| formula | symmetry | system | method | remark | result | experiment |
|---|---|---|---|---|---|---|
| ordered Cd0.2Hg0.8Se0.6S0.2Te0.2 | C222_1 | - | PET-MAD-S 1.6 (machine-learned potential) | - | atomic volume 30 A^3/atom | - |
| MnFePtNi | P4mm | under 12 GPa | WC | not the ground state; doubtful: the cell's symmetry or starting geometry may have kept it from a lower structure | magnetic moment per atom 1.3 μ_B/atom | - |
| Bi2CN2O2 | P-3m1 | +2.4% biaxial strain in the (10-10) plane | rSCAN | - | calculated bandgap 2.3 eV | - |
| Rb4SiO4 | P-1 | -1% uniaxial strain along [100] | PBEsol | - | E(ε) − E(0) 0.326 meV/atom; σ (uniaxial, tension positive) -0.461 GPa | - |
| strontium boride | Pm-3m | uniaxial strain ε = -2.25% along [110] | PBEsol | - | lowest Γ-point phonon frequency excluding acoustic modes (imaginary reported as negative) 145.8 1/cm | - |
| A15 Cr3Pt | - | (111) biaxial strain, ε = +0.75% | PET-OMat-S (machine-learned potential) | - | E(ε) − E(0) 0.340 meV/atom; mean in-plane normal stress in the tension-positive convention 0.524 GPa | - |
| ordered Ba2Ir2GaSi0.5Ge0.5 | I4mm | - | HISS+SOC | - | electronic DOS in a window of about ±0.4 eV centered on the Fermi energy 0.470 states/eV per atom | - |
| InGaP2 | R3m | - | PBEsol | - | atomic volume 23 A^3/atom | - |
| C13H9BrN2O2S | P2_1/c | - | r2SCAN+D3(BJ) | - | calculated direct band gap 1.938 eV | - |
| SnSi7 | R-3m | on the lattice of GeSi7 | r2SCAN | - | electronic DOS in a window of about ±0.4 eV centered on the Fermi energy 0.141 states/eV per atom | - |
| SnTeS4 | P-1 | - | revM11 | - | calculated direct band gap 6.053 eV | - |
| Ga2SeSTe | Cc | - | LDA | - | energy at which optical absorption first reaches 10 per micrometre 2.394 eV; optical reflectance for 589 nm light 29.86 %; index of refraction at 589 nm 3.377; k at 589 nm 0.317; index of refraction at 193 nm 1.759; k at 193 nm 1.971 | - |
| Mn3AuN | P-4m2 | +3% biaxial strain in the (110) plane, other dimensions held | PBEsol | - | electronic DOS in a window of about ±0.4 eV centered on the Fermi energy 0.907 states/eV per atom; largest on-site spin moment 3.128 μ_B; E(ε) − E(0) 19.10 meV/atom; mean in-plane normal stress in the tension-positive convention 8.631 GPa | - |
| UCoP2 | P4/nmm | uniaxial strain ε = +2% along [001] | MGGAC | - | electronic DOS in a window of about ±0.2 eV centered on the Fermi energy 0.664 states/eV per atom; DOS spin polarization near E_F 69.22 %; largest on-site spin moment 1.972 μ_B | - |
| CsPCl6 | F-43m | - | MS-B86bl | - | calculated bandgap 2.5 eV | - |
| ordered In0.5Ga0.5BAs2 | P1 | (001) biaxial strain, ε = +0.75% | evGW0@r2SCAN | - | calculated bandgap 0.5 eV | - |
| Ca2Ir2Al | Immm | uniaxial strain ε = +0.75% along [001] | vdW-DF-C09 | - | electronic DOS in a window of about ±0.2 eV centered on the Fermi energy 0.444 states/eV per atom | - |
| RuCo3Ni4Ge4 | P3m1 | - | PET-OMat-S (machine-learned potential) | - | enthalpy of formation -0.1 eV atom⁻¹ | - |
| CuAl2-type dichromium boride | - | - | PBEsol | - | calculated bandgap 0.0 eV | band gap = 0 eV (tetragonal, metallic, no gap) |
| Ba2UCuS6 | Fm-3m | - | AM05 | - | electronic DOS in a window of about ±0.2 eV centered on the Fermi energy 0.787 states/eV per atom | - |
| LaLi3Al2 | P6/mmm | uniaxial strain ε = +0.5% along [11-20] | HSE06 | - | calculated bandgap 0.0 eV | - |
| PdSe | R-3m | - | SCAN | doubtful: it includes the strain energy of another functional's geometry | enthalpy of formation -0.3 eV atom⁻¹ | - |
| YFe2Al2 | I4/mmm | - | MACE-MPA-0 (machine-learned potential) | - | lowest Γ-point phonon frequency excluding acoustic modes (imaginary reported as negative) 141.0 1/cm | - |
| Hf2V3Rh | R-3m | (0001) biaxial strain, ε = -0.5% | PBEsol | - | calculated bandgap 0.0 eV | - |